Calculated properties

According to r2SCAN ΔSCF on r2SCAN+rVV10 geometries, a surface Hf atom (bonded to 4 O, and to 2 Cl of the adsorbate; 0.5 Å below the adsorbate-free surface's top heavy atom) beside intact adsorbed Cl2 on clean m-HfO2(001) (adsorption density 0.95 nm⁻²) (remark: its lab check passed, but had no case like this; the surface is metastable, as it has a lower form; partly dissociated, with a bond stretched by over 18%; its calibration, in a metal, may not carry over; at best metastable, as a reacted form is lower; a bond of the surface opens; less sure for a transition metal in a compound) has a core-level Hf 4f7/2 binding energy (from the vacuum level of the adsorbate-free surface, calibrated to one measured line) of 22.29 eV.